Calculated properties

We ran HSE06 hybrid DFT on Zn₄BeS₄Te (#160) and found that its theoretical direct band gap is 1.256 eV.
We ran r2SCAN meta-GGA on Sn₂PbMgTe₄ (#10) and found that its shortest Pb–X distance (X in the first shell) is 3.197 Å and its distance from Pb to its farthest first-shell neighbor is 3.204 Å.
When Zn₂CdBeS₄ (#160) (biaxially strained by +1.5% in the (0001) plane) is calculated with DSH, the theoretical direct band gap is 3.474 eV.
When Sn7Ge3PbSi (P3m1) is calculated with PET-MAD-S 1.6 (machine-learned potential), the volume is 31.4 A^3/atom.